Calculated properties

When the recoil ejection of HCl from the surface of (1̄11) facet of monoclinic HfO₂ with an added HCl loading of 10.7 per nm² on the formerly bare surface (kick along the outward normal to the group HCl as a whole, which has no covalent bonds to the surface and whose Cl lies 2.95 Å below the highest atom, 1.31 nm² cell at 0 K, one trajectory after a recoil of 0.4301 eV) is calculated with r2SCAN molecular dynamics (remark: may be off, as the trajectory didn't conserve energy well), the sphere-integrated magnetic moment on the HCl fragment after 34.3 fs is 0.00 μ_B, the sphere-integrated magnetic moment on the HCl fragment after 70.3 fs is 0.00 μ_B, the sphere-integrated magnetic moment on the HCl fragment after 107.8 fs is 0.00 μ_B, the sphere-integrated magnetic moment on the HCl fragment after 149.8 fs is 0.00 μ_B, the sphere-integrated magnetic moment on the HCl fragment after 194.8 fs is 0.00 μ_B and the sphere-integrated magnetic moment on the HCl fragment after 241.3 fs is 0.00 μ_B.